Simulation summary

ordered W0.5Mo0.5Te0.5Se1.5, sheet; Stillinger-Weber (force field); alloy formation energy referenced to the corresponding WMoTe4 and WMoSe4 sheets: 41.55 meV atom⁻¹
ordered W0.5Mo0.5Te1.25Se0.75, sheet; PBE (remark: doubtful: it includes the strain energy of another functional's geometry); alloy formation energy referenced to the corresponding WMoTe4 and WMoSe4 sheets: 12.05 meV atom⁻¹
WMoTe2Se2, sheet; PBE (remark: doubtful: it includes the strain energy of another functional's geometry); alloy formation energy referenced to the corresponding WMoTe4 and WMoSe4 sheets: 10.22 meV atom⁻¹